Calculated properties

According to MPB, on r2SCAN with the gap of G0W0 from r2SCAN, byströmite (magnesium antimonate) (gap: G0W0) has a shortest anomalous-dispersion wavelength λ_min of a waveguide of 561 nm.
At the MPB, on r2SCAN with the gap of HSE06 level, monoclinic LaTaO4 in P21/c shows a shortest anomalous-dispersion wavelength λ_min of a waveguide of 575 nm.
At the MPB, on r2SCAN with the gap of HSE06 level, cubic perovskite silver tantalate shows a shortest anomalous-dispersion wavelength λ_min of a waveguide of 658 nm.
According to MPB, on r2SCAN+rVV10 with the gap of HSE06, CdGeK2Te4 in I-42m (remark: the shortest wavelength that was tried) has a shortest anomalous-dispersion wavelength λ_min of a waveguide of 1214 nm.